First-principles data

Formula; Symmetry; Case; Method; Remark; Result
CrTaN₂; P6̄; -; DFT (PBE); -; V/N 10 Å^3/atom
Fe2PtNi; P2/m; +0.75% biaxial strain in the (001) plane; PET-OMat-S (machine-learned potential); -; V/N 13 Å^3/atom
ordered Hf₀.₂₅Ti₀.₇₅Si₀.₅Ge₀.₅; Pm; -; DFT (r2SCAN); -; ΔHf -0.7 eV/atom
ordered TiSSe₀.₅Te₀.₅; P3m1; -; PBE+D3(BJ); -; ΔHf -1.0 eV/atom
In₇CCl₁₂; R3̄; -; r²SCAN+D4; doubtful: it includes the strain energy of another functional's geometry; ΔHf -0.9 eV/atom
wurtzite Si₀.₅Ge₀.₅; P6₃mc; +3% biaxial strain in the (0001) plane; SCAN; doubtful: the gap is so narrow that the bands may be inverted; harmonic average of the effective mass of holes over crystal directions 0.164 m_e
SnRb₄O₄; P1̄; +2% uniaxial strain along [100]; DFT (PBE); -; "largest Rb–ligand distance in the first coordination shell 3.404 angstrom; average transverse strain -0.597 %"
Ag₂Li; P6̄2m; -2.4% uniaxial strain along [1-100]; MACE-MPA-0 (machine-learned potential); -; V/N 17 Å^3/atom